DFT results

## Zr4CrN5 [R-3m], +1.2% uniaxial strain along [0001]
r²SCAN results
electronic DOS in a window of about ±0.2 eV centered on the Fermi energy: 0.283 states/eV per atom
spin polarisation near the Fermi level: -18.60 %
largest local spin magnetic moment μ_spin: 2.411 μ_B